scheelite-type BaWO4 (I41/a); B3LYP; calculated energy band gap 6.65 eV
anti-ThCr2Si2-type Gd₂BiO₂, uniaxial strain ε = -0.5% along [001]; hybrid DFT (HSE06); magnetic moment per atom 2.80 μ_B/atom